Calculated properties

| Formula | Symmetry | Case | Method | Remark | Result |
|---|---|---|---|---|---|
| Bi5Ru3 | P21/m, No. 11 | - | r²SCAN+rVV10 | - | largest atomic moment 0.78 μB; magnetisation 0.00 T; size of the spin polarisation at Fermi level 0.00 %; lead of parallel spins over the best other order -5 meV per magnetic atom |
| InGeF7 | Pnma, No. 62 | spin polarization neglected | r²SCAN+U+rVV10 | - | density 4.47 g/cm³ |
| V2Si2O7 | P-1, No. 2 | double counting: following, bands: pbesol, kelvin: 600 | PBEsol+DMFT at 600 K | - | share of one kind of magnetic ion in the states at the poorer edge of the gap by DMFT 89 % |
| Bi2AcNa3Se4S2 | C2/m, No. 12 | - | r2SCAN | - | formation energy -1.25 eV/atom |
| Zn2Mn3Ge5 | P3, No. 143 | - | r2SCAN | - | volume 17.3 Å³/atom |
| KCuNiF6 | F-43m | (100) surface | r²SCAN+U | - | surface energy 0.81 J/m2 |
| FeTiB2O6 | R-3, No. 148 | - | r²SCAN+U | - | volume 9.3 Å³/atom |
| Mn7Nb4Zr2(01-12) slab | R-3m, No. 166 | spin polarization neglected | PBEsol | - | surface energy 2.95 J/m2 |
| GeV2Se5 | P21/m | - | r²SCAN+rVV10 | the magnetic order is undecided | largest atomic moment 1.47 μB; magnetisation 0.17 T; size of the spin polarisation at Fermi level 64 %; lead of parallel spins over the best other order 0.0 meV per magnetic atom |
| SrW3 | P-3m1 | - | r2SCAN | - | formation energy 0.07 eV/atom |
| Li3FeN2 | I-42d | - | HSE06 | - | computed least direct gap 3.22 eV |
| Pa2SbTe | P63/mmc, No. 194 | - | r²SCAN+rVV10 | - | magnetic moment 0.00 μB/atom |